Computed values

cubic C (space group Fd-3m), Ca_{C} center, charge -1, 1 unpaired electron, no free-carrier scattering, 1e20 defects/cm³
functional: r2SCAN + T-matrix and Boltzmann transport
remark: this method missed its lab check on dopants that give free carriers; leaves out scattering by the defect's spin or reorientation
lattice thermal conductivity at 300 K with a boundary scattering length of 20 nm: 59.6 W/m-K
lattice thermal conductivity at 300 K with a boundary scattering length of 100 nm: 151 W/m-K
lattice thermal conductivity at 300 K with a boundary scattering length of 1000 nm: 265 W/m-K

the Al adatom on Al-terminated CsCl-type RuAl(111), ideal cut, lowest-energy termination
functional: r²SCAN
remark: this method missed its lab check on pure metals' adatoms; this ideal face wouldn't be stable in equilibrium; uses lower magnetic states in which it wasn't relaxed
migration barrier: 0.88 eV